First-principles data

At the HSE06 level, a C dangling bond (backed by three Si) near the interface of nitrided SiO2 on 4H-SiC(11-20) (0.8 Å deep in the 4H-SiC, measured from interface 1) (remark: one site in one model; this method failed its lab check) shows a fixed-geometry 0 → -1 level above the valence-band edge of 4H-SiC of 2.26 eV, a relaxation energy after the vertical transition from charge 0 to -1 of 0.65 eV, a fixed-geometry -1 → 0 level above the valence-band edge of 4H-SiC of 0.97 eV, a relaxation energy after the vertical transition from charge -1 to 0 of 0.64 eV and a 1D configuration coordinate offset ΔQ, charge states 0/-1 of 1.3 amu^½ Å.